DFT results

Crystal  Case  Theory  Remark  Zr 3d5/2 BE (vs. E_vac of the adsorbate-free surface, one-point calibration to experiment) [eV]
hydroxylated (-111) surface of monoclinic ZrO2 with 4.5 bridging OH groups per nm²  surface Zr atom (bonded to 7 O, and to O of the adsorbate; 1.9 Å below the adsorbate-free surface's top heavy atom) beside reacted H2O2 (split into HO2 (on Zr) and H (on O)), adsorbate coverage of 0.75 per nm²  HSE06 ΔSCF on r2SCAN+rVV10 geometries  its lab check passed, but had no case like this; its calibration, in a metal, may not carry over; other products may be lower; less sure for a transition metal in a compound  186.36